## monoclinic HfVS4 (P2/m), two-dimensional (2D) nanosheet, 1 layer
LDA results
density of states within about 0.2 eV of the Fermi level: 0.595 states/eV per atom
spin polarisation near the Fermi level: 53.69 %
largest spin moment on one atom: 0.755 μB

## RuCo5Al6 (P4/mmm), neutral O interstitial, 24-atom cell, from the pure elements
r2SCAN+rVV10 results
remark: doubtful: it includes the strain energy of another functional's geometry
formation energy: -0.73 eV

## InGaAl2N4 (Pm), neutral Al vacancy (site 1 of 2), 32-atom cell
PBEsol results
mean outward shift of the defect site's first shell of neighbours: 0.326 Å
largest shift of a host atom: 0.374 Å

## orthorhombic K2AgBi (Cmcm)
PBEsol results
hole mass (harmonic mean over directions): 1.433 m_e

## tetragonal CoRu (P4/mmm), (110) surface, 7.2 Å film
PBE results
remark: doubtful
largest spin moment on one atom: 1.072 μB

## rhombohedral antimony, (10-11) surface, 3.6 Å film
LDA results
surface energy: 0.39 J/m2

## AlB2-type CaGa2
PBE results
lattice constant a: 4.340 Å
lattice constant c: 4.312 Å
density: 4.239 g/cm³
mean distance to the nearest neighbour: 2.772 Å
shortest distance between two atoms: 2.505 Å
experimental value: a = 4.323, c = 4.323 Å (AlB2 type)

## monoclinic GeSi2N4 (P2_1/m)
PBE results
calculated band gap: 3.49 eV

## trigonal Cu6In3Al2GaO12 (P-31m)
BLYP results
volume: 13.1 Å³/atom

## trigonal ordered CdSe0.5Te0.5 (P3m1), neutral tellurium vacancy defect, 36-atom cell
HSE06@PBE results
calculated widest gap near the Fermi level: 1.331 eV
calculated gap between filled and empty levels: 1.331 eV

## L10 NiFe (P4/mmm), (110) surface, 7.0 Å film
r²SCAN results
work function: 4.59 eV

## hexagonal Ag3In (P-6m2)
PBEsol results
remark: doubtful
density of states within about 0.4 eV of the Fermi level: 0.305 states/eV per atom

## cubic NbRu2Al (Fm-3m), (110) surface, 8.7 Å film
PBEsol results
work function: 4.58 eV

## rhombohedral GaAlO3 (R32), neutral aluminum vacancy defect, 40-atom cell
r²SCAN results
mean outward shift of the defect site's first shell of neighbours: 0.176 Å
largest shift of a host atom: 0.251 Å

## tetragonal LaCo2B2 (I4/mmm), (100) surface, 7.1 Å film
PET-OMAD-S (machine-learned potential) results
surface energy: 2.09 J/m2

## rhombohedral PbSnSeTe (R3m), iodine dopant on a tellurium site, 1 in 7
PBEsol results
lattice constant a: 4.399 Å
lattice constant c: 21.70 Å
mean distance from the doped site to its 6 nearest neighbours: 3.339 Å
change in volume per atom: 1.217 %